DFT results

crystal & space group & theory & theoretical band gap [eV] \\
\hline
NbCoSi & Pnma, orthorhombic & AM05 & 0.00 \\